Computed values

## ScCoIn5 in P4/mmm, neutral In vacancy (11-fold site), 28-atom cell, from the pure elements
LDA results
remark: doubtful: it includes the strain energy of another functional's geometry
formation energy E_f: 1.21 eV

## LiRuO3 in Pnma, orthorhombic
HISS results
DOS near E_F (about ±0.4 eV): 0.223 states/eV per atom

## CaCu4In in F-43m, cubic, strontium-for-calcium substitution, 1 in every 4 substituted
LDA results
remark: doubtful: it includes the strain energy of another functional's geometry
ΔE_sub: 0.75 eV

## Hf3TiS2Se6 in C2
vdW-DF-C09 results
computed band gap E_g: 0.18 eV

## In2GaAsSb2 in I-4m2, neutral Sb vacancy, 30-atom cell
r²SCAN results
average outward displacement of the defect's nearest neighbors: -0.018 Å
maximum displacement of a host atom from its unrelaxed position: 0.690 Å

## PtAg5 (110) in P4/mmm, tetragonal, film 6.0 angstroms in thickness
GGA-PBEsol results
surface energy σ: 1.31 J m⁻²

## V4Co2Ni3 in Fmm2, orthorhombic
GGA-PBEsol results
E_form: -0.14 eV atom⁻¹

## Ba2Ag2CoO2Se2 (100) in I4/mmm, tetragonal, film 6.0 angstroms in thickness
r²SCAN results
net magnetic moment μ: 0.32 μB/atom

## Mo6C5 in C2/m, monoclinic
GGA-PBEsol results
DOS near E_F (about ±0.4 eV): 0.585 states/eV per atom

## Sr2SnI6 in C2/m, sheet, 2 layers
optB86b-vdW results
valence band maximum below the vacuum level: 6.24 eV

## NbFe4Rh in F-43m, cubic
GGA-PBEsol results
DOS near E_F (about ±0.4 eV): 1.158 states/eV per atom
DOS spin polarization near E_F: -1.90 %
largest single-site spin moment (m_max): 1.675 μB

## Ga5AlP5As in P1, triclinic
HSE results
computed maximum bandgap in the neighbourhood of the Fermi energy: 1.255 eV
computed electronic gap between occupied and empty levels: 1.255 eV

## Zr3Ni8Al in Cm, monoclinic, scandium-for-zirconium substitution (next to 1 Al, 12 Ni and 3 Zr), 1 in every 9 substituted
optPBE-vdW results
DOS near E_F (about ±0.4 eV): 0.791 states/eV per atom

## Sr2CoReO6 in P21/c, monoclinic, neutral oxygen-site vacancy (site 2 of 3), cell size N_atoms = 40
r²SCAN results
remark: not the ground state; doubtful
total spin magnetic moment of the cell: 8 μB
largest single-site spin moment (m_max): 2.540 μB

## BeZn2Te3 in P3m1, trigonal
PBEsol+U results
computed band gap E_g: 1.77 eV

## Pd5Au2Ag in Pbam, orthorhombic, cadmium-for-silver substitution, 1 in every 4 substituted
EV93 results
DOS near E_F (about ±0.4 eV): 1.011 states/eV per atom

## La2Pd4BiSb3 in P-4m2, tetragonal, copper-for-palladium substitution (site 2 of 3), 1 in every 16 substituted
r²SCAN results
ΔE_sub: 0.86 eV

## TaSn2 in P3112, neutral O interstitial, 27-atom cell, Ta-rich
MACE-MPA-0 (machine-learned potential) results
formation energy E_f: -1.83 eV

## CoPdSi in P4/nmm, tetragonal, neutral silicon on the palladium site, relative to the pure elements, supercell of 24 atoms
LDA results
remark: doubtful: it includes the strain energy of another functional's geometry
formation energy E_f: 0.91 eV

## HfSn3S2Se6 in Pm, monoclinic, tellurium-for-sulfur substitution (next to 3 Sn), 1 in every 8 substituted
r²SCAN results
remark: doubtful: it includes the strain energy of another functional's geometry
ΔE_sub: 0.61 eV

## copper indium sulfide (100) in Pnma, orthorhombic, film 6.4 angstroms in thickness
HSE results
average nearest-neighbor distance: 2.245 Å
height difference between the highest and lowest nuclei in the film: 5.730 Å
smallest interatomic separation: 2.146 Å

## CaZnSbH in R-3m, (11-20) surface, 8.6 Å film
HISS+SOC results
computed E_g (direct): 1.966 eV

## Mn3N, (11-20) slab, thickness ≈ 8 Å
GGA-PBEsol results
remark: doubtful
net magnetic moment μ: 0.50 μB/atom

## chalcopyrite magnesium silicon arsenide, bismuth-for-magnesium substitution, 1 in every 16 substituted
GGA-PBEsol results
ΔE_sub: 2.56 eV

## AgSnCrSe3 in Cmcm, orthorhombic
vdW-DF2 results
DOS near E_F (about ±0.4 eV): 0.261 states/eV per atom
DOS spin polarization near E_F: 73.64 %
largest single-site spin moment (m_max): 2.894 μB

## Mg2HfGeO6 in R3
SCAN results
ΔE_mix vs. R-3 MgGeO3 and R-3 MgHfO3: 29.81 meV atom⁻¹

## Zn5S2SeTe2 in R3m, (11-20) surface, 6.0 Å film
HISS+SOC results
computed band gap E_g: 3.18 eV

## Sc4Ru3Si (110) in P4/mmm, tetragonal, film 6.9 angstroms in thickness
GGA-PBEsol results
workfunction: 4.30 eV

## Hg3Zn2Te5 in C2, monoclinic, silver-for-mercury substitution (site 2 of 2), 1 in every 9 substituted
MACE-MPA-0 (machine-learned potential) results
ΔE_sub: -0.02 eV

## FeTaNbO6 in Cm, monoclinic
GGA-PBEsol results
E_form: -2.36 eV atom⁻¹

## YbGa2Al2 in I4/mmm, tetragonal, neutral nitrogen interstitial, cell size N_atoms = 25
HSE results
remark: doubtful
DOS near E_F (about ±0.4 eV): 0.232 states/eV per atom

## full-Heusler ZrNi2Sn (110), film 4.4 angstroms in thickness
GGA-PBEsol results
surface energy σ: 1.66 J m⁻²